DFT results

crystal & symmetry & method & modulus of rigidity (G) [GPa] & Young's modulus of elasticity [GPa] \\
\hline
AgIrO3 & No. 2 & r²SCAN & 21 & 59 \\
OsSi (osmium monosilicide) & No. 221 & r²SCAN & 147 & 383 \\
Sc4Co2GaGe & No. 123 & r²SCAN & 57 & 143 \\
FePd3 & No. 123 & r²SCAN & 63 & 168 \\
Sc35GeN31 & No. 99 & r²SCAN & 121 & 295 \\
LiZnAlS3 & No. 4 & r²SCAN & 28 & 72 \\
hexagonal BaAl2O4 & P63 & r²SCAN & 42 & 109 \\
BaSr2PdBO2N & No. 129 & r2SCAN+rVV10 & 51 & 129 \\
MgGaIO6 & No. 150 & r²SCAN & 82 & 208 \\
MnP2O7 & No. 2 & r2SCAN+U & 50 & 125 \\
brannerite-type manganese(II) metavanadate & - & r2SCAN+U & 46 & 117 \\
SrLaPt6P2 & No. 99 & r²SCAN & 55 & 149 \\